{"formula": "HfO2", "sg": "Pca21", "case": "Lu on Hf's site, charge 0, spin 1/2, about C1 symmetry, nucleus: Hf with 7 O at 2.03 to 2.24 Å, 2.24 Å from the atom with the most spin", "xc": "r²SCAN on HSE06 geometries", "remark": "a lower, rearranged state exists; the defect's images may have set the spin's place; the electron may be partly the host's own", "∫(ρ↑ − ρ↓) dV over the atom's Voronoi cell [electrons]": -0.004}